Computed values

Q: What does r²SCAN+rVV10 give for Mo₂RuSe₄ in P1̄, triclinic?
A: The lattice thermal conductivity along the a axis at room temperature from the Boltzmann transport equation with r2SCAN is 10.73 W/mK, the b-axis κl at room temperature obtained by solving the BTE with the r²SCAN functional is 10.59 W/mK, the lattice thermal conductivity along the c axis at room temperature (BTE, r2SCAN) is 9.19 W/mK, the κ-weighted median phonon MFP (r2SCAN, BTE, 300 K) is 156.3 nm, the average lattice thermal conductivity κL at room temperature without isotope scattering (Boltzmann transport equation, r2SCAN) is 10.38 W/mK and the 4ph scattering rate Γ_4ph normalised by the total rate for heat-carrying modes at room temperature (BTE with r2SCAN force constants) is 1.8 %.

Q: What does r2SCAN give for Ce₂O₆Th in Immm, orthorhombic?
A: The lattice thermal conductivity along the a axis at room temperature from the Boltzmann transport equation with r2SCAN is 9.70 W/mK, the b-axis κl at room temperature obtained by solving the BTE with the r²SCAN functional is 9.45 W/mK, the lattice thermal conductivity along the c axis at room temperature (BTE, r2SCAN) is 8.53 W/mK, the κ-weighted median phonon MFP (r2SCAN, BTE, 300 K) is 14.7 nm, the average lattice thermal conductivity κL at room temperature without isotope scattering (Boltzmann transport equation, r2SCAN) is 9.23 W/mK and the 4ph scattering rate Γ_4ph normalised by the total rate for heat-carrying modes at room temperature (BTE with r2SCAN force constants) is 4.1 %.

Task: estimate the r²SCAN+rVV10 result for Ag₂BeSiTe₄ in I4̄, tetragonal.
Answer: lattice thermal conductivity along the a axis at room temperature from the Boltzmann transport equation with r2SCAN 1.57 W/mK, b-axis κl at room temperature obtained by solving the BTE with the r²SCAN functional 1.57 W/mK, lattice thermal conductivity along the c axis at room temperature (BTE, r2SCAN) 1.31 W/mK, κ-weighted median phonon MFP (r2SCAN, BTE, 300 K) 38.2 nm, average lattice thermal conductivity κL at room temperature without isotope scattering (Boltzmann transport equation, r2SCAN) 1.50 W/mK and Γ_4ph/Γ_total of heat-carrying phonons (r2SCAN+vdW, 300 K) 23.1 %

Task: estimate the r²SCAN+rVV10 result for MnS₄Zn₃ in P3m1, trigonal (remark: without scattering by spins).
Answer: lattice thermal conductivity along the a axis at room temperature from the Boltzmann transport equation with r2SCAN 20.82 W/mK, b-axis κl at room temperature obtained by solving the BTE with the r²SCAN functional 20.82 W/mK, lattice thermal conductivity along the c axis at room temperature (BTE, r2SCAN) 16.64 W/mK, average lattice thermal conductivity κL at room temperature without isotope scattering (Boltzmann transport equation, r2SCAN) 20.44 W/mK and LTC in the direction of easiest heat flow at room temperature from the phonon Boltzmann equation at the r2SCAN level 20.82 W/mK

Task: estimate the r²SCAN+rVV10 result for Ca3Se2S in Cc.
Answer: lattice thermal conductivity along the a axis at room temperature from the Boltzmann transport equation with r2SCAN 3.08 W/mK, b-axis κl at room temperature obtained by solving the BTE with the r²SCAN functional 2.69 W/mK, lattice thermal conductivity along the c axis at room temperature (BTE, r2SCAN) 3.09 W/mK, κ-weighted median phonon MFP (r2SCAN, BTE, 300 K) 16.1 nm, average lattice thermal conductivity κL at room temperature without isotope scattering (Boltzmann transport equation, r2SCAN) 2.97 W/mK and 4ph scattering rate Γ_4ph normalised by the total rate for heat-carrying modes at room temperature (BTE with r2SCAN force constants) 9.2 %

Task: estimate the r2SCAN result for Cu₂HgS₃SnTe in Cm, monoclinic (remark: without scattering by electrons).
Answer: lattice thermal conductivity along the a axis at room temperature from the Boltzmann transport equation with r2SCAN 1.52 W/mK, b-axis κl at room temperature obtained by solving the BTE with the r²SCAN functional 1.75 W/mK, lattice thermal conductivity along the c axis at room temperature (BTE, r2SCAN) 1.34 W/mK, average lattice thermal conductivity κL at room temperature without isotope scattering (Boltzmann transport equation, r2SCAN) 1.50 W/mK and LTC in the direction of easiest heat flow at room temperature from the phonon Boltzmann equation at the r2SCAN level 1.75 W/mK

Task: estimate the r2SCAN result for AlCOSc in P6₃mc, hexagonal.
Answer: lattice thermal conductivity along the a axis at room temperature from the Boltzmann transport equation with r2SCAN 27.72 W/mK, b-axis κl at room temperature obtained by solving the BTE with the r²SCAN functional 27.72 W/mK, lattice thermal conductivity along the c axis at room temperature (BTE, r2SCAN) 23.79 W/mK, κ-weighted median phonon MFP (r2SCAN, BTE, 300 K) 55.0 nm, average lattice thermal conductivity κL at room temperature without isotope scattering (Boltzmann transport equation, r2SCAN) 26.43 W/mK and 4ph scattering rate Γ_4ph normalised by the total rate for heat-carrying modes at room temperature (BTE with r2SCAN force constants) 3.4 %

Task: estimate the r²SCAN+rVV10 result for Ge₃SbTe₅Tl in R3m, rhombohedral.
Answer: lattice thermal conductivity along the a axis at room temperature from the Boltzmann transport equation with r2SCAN 1.06 W/mK, b-axis κl at room temperature obtained by solving the BTE with the r²SCAN functional 1.06 W/mK, lattice thermal conductivity along the c axis at room temperature (BTE, r2SCAN) 0.53 W/mK, κ-weighted median phonon MFP (r2SCAN, BTE, 300 K) 4.3 nm, average lattice thermal conductivity κL at room temperature without isotope scattering (Boltzmann transport equation, r2SCAN) 0.88 W/mK and 4ph scattering rate Γ_4ph normalised by the total rate for heat-carrying modes at room temperature (BTE with r2SCAN force constants) 14.3 %

Q: What does r2SCAN give for OSZr in P2₁3, cubic?
A: The lattice thermal conductivity along the a axis at room temperature from the Boltzmann transport equation with r2SCAN is 9.13 W/mK, the b-axis κl at room temperature obtained by solving the BTE with the r²SCAN functional is 9.13 W/mK, the lattice thermal conductivity along the c axis at room temperature (BTE, r2SCAN) is 9.13 W/mK, the κ-weighted median phonon MFP (r2SCAN, BTE, 300 K) is 35.6 nm, the average lattice thermal conductivity κL at room temperature without isotope scattering (Boltzmann transport equation, r2SCAN) is 9.37 W/mK and the 4ph scattering rate Γ_4ph normalised by the total rate for heat-carrying modes at room temperature (BTE with r2SCAN force constants) is 2.6 %.

Task: estimate the r2SCAN result for Ga3AlO6 in P-1.
Answer: lattice thermal conductivity along the a axis at room temperature from the Boltzmann transport equation with r2SCAN 17.37 W/mK, b-axis κl at room temperature obtained by solving the BTE with the r²SCAN functional 13.87 W/mK, lattice thermal conductivity along the c axis at room temperature (BTE, r2SCAN) 16.86 W/mK, κ-weighted median phonon MFP (r2SCAN, BTE, 300 K) 100.5 nm, average lattice thermal conductivity κL at room temperature without isotope scattering (Boltzmann transport equation, r2SCAN) 15.89 W/mK and 4ph scattering rate Γ_4ph normalised by the total rate for heat-carrying modes at room temperature (BTE with r2SCAN force constants) 3.0 %

Q: What does r²SCAN+rVV10 give for As₄Rb₂SiZn₃ in C222, orthorhombic?
A: The lattice thermal conductivity along the a axis at room temperature from the Boltzmann transport equation with r2SCAN is 2.08 W/mK, the b-axis κl at room temperature obtained by solving the BTE with the r²SCAN functional is 0.88 W/mK, the lattice thermal conductivity along the c axis at room temperature (BTE, r2SCAN) is 2.06 W/mK, the κ-weighted median phonon MFP (r2SCAN, BTE, 300 K) is 15.7 nm, the average lattice thermal conductivity κL at room temperature without isotope scattering (Boltzmann transport equation, r2SCAN) is 1.69 W/mK and the 4ph scattering rate Γ_4ph normalised by the total rate for heat-carrying modes at room temperature (BTE with r2SCAN force constants) is 12.0 %.

Q: What does r²SCAN+rVV10 give for Cd2SnGeAs4 in I-4 (remark: without scattering by electrons)?
A: The lattice thermal conductivity along the a axis at room temperature from the Boltzmann transport equation with r2SCAN is 7.05 W/mK, the b-axis κl at room temperature obtained by solving the BTE with the r²SCAN functional is 7.05 W/mK, the lattice thermal conductivity along the c axis at room temperature (BTE, r2SCAN) is 6.76 W/mK, the average lattice thermal conductivity κL at room temperature without isotope scattering (Boltzmann transport equation, r2SCAN) is 7.03 W/mK and the LTC in the direction of easiest heat flow at room temperature from the phonon Boltzmann equation at the r2SCAN level is 7.05 W/mK.

Task: estimate the r2SCAN result for Mg₂S₄SeZn₃ in I4̄m2, tetragonal.
Answer: lattice thermal conductivity along the a axis at room temperature from the Boltzmann transport equation with r2SCAN 15.84 W/mK, b-axis κl at room temperature obtained by solving the BTE with the r²SCAN functional 15.84 W/mK, lattice thermal conductivity along the c axis at room temperature (BTE, r2SCAN) 8.64 W/mK, κ-weighted median phonon MFP (r2SCAN, BTE, 300 K) 112.2 nm, average lattice thermal conductivity κL at room temperature without isotope scattering (Boltzmann transport equation, r2SCAN) 14.13 W/mK and 4ph scattering rate Γ_4ph normalised by the total rate for heat-carrying modes at room temperature (BTE with r2SCAN force constants) 11.8 %

Task: estimate the r2SCAN result for alpha-quartz BeF₂.
Answer: lattice thermal conductivity along the a axis at room temperature from the Boltzmann transport equation with r2SCAN 2.36 W/mK, b-axis κl at room temperature obtained by solving the BTE with the r²SCAN functional 2.36 W/mK, lattice thermal conductivity along the c axis at room temperature (BTE, r2SCAN) 3.57 W/mK, κ-weighted median phonon MFP (r2SCAN, BTE, 300 K) 2.4 nm, average lattice thermal conductivity κL at room temperature without isotope scattering (Boltzmann transport equation, r2SCAN) 2.77 W/mK and 4ph scattering rate Γ_4ph normalised by the total rate for heat-carrying modes at room temperature (BTE with r2SCAN force constants) 29.8 %

Q: What does r2SCAN give for FMg₂N in I4₁/amd, tetragonal?
A: The lattice thermal conductivity along the a axis at room temperature from the Boltzmann transport equation with r2SCAN is 15.94 W/mK, the b-axis κl at room temperature obtained by solving the BTE with the r²SCAN functional is 15.94 W/mK, the lattice thermal conductivity along the c axis at room temperature (BTE, r2SCAN) is 10.97 W/mK, the κ-weighted median phonon MFP (r2SCAN, BTE, 300 K) is 55.0 nm, the average lattice thermal conductivity κL at room temperature without isotope scattering (Boltzmann transport equation, r2SCAN) is 14.58 W/mK and the 4ph scattering rate Γ_4ph normalised by the total rate for heat-carrying modes at room temperature (BTE with r2SCAN force constants) is 17.2 %.

Q: What does r2SCAN give for Ga₁₀MgO₁₆ in R3m, rhombohedral?
A: The lattice thermal conductivity along the a axis at room temperature from the Boltzmann transport equation with r2SCAN is 12.60 W/mK, the b-axis κl at room temperature obtained by solving the BTE with the r²SCAN functional is 12.60 W/mK, the lattice thermal conductivity along the c axis at room temperature (BTE, r2SCAN) is 13.63 W/mK, the κ-weighted median phonon MFP (r2SCAN, BTE, 300 K) is 100.6 nm, the average lattice thermal conductivity κL at room temperature without isotope scattering (Boltzmann transport equation, r2SCAN) is 13.04 W/mK and the 4ph scattering rate Γ_4ph normalised by the total rate for heat-carrying modes at room temperature (BTE with r2SCAN force constants) is 3.7 %.